* clean RuAl(110) surface, surface Ru atom (bonded to 6 Al and 4 Ru, and to C of the adsorbate; 0.1 Å above the adsorbate-free surface's top heavy atom) beside intact adsorbed CO, surface coverage 1.00 nm⁻²: r²SCAN ΔSCF on r²SCAN+rVV10 geometries (remark: its lab check passed, but had no case like this) binding energy offset of the ruthenium 3d5/2 photoemission peak from the substrate's own peak 0.59 eV, Ru 3d5/2 XPS shift due to initial-state effects, measured from the substrate's own peak 0.47 eV, screening component of the substrate-referenced ruthenium 3d5/2 binding-energy shift 0.12 eV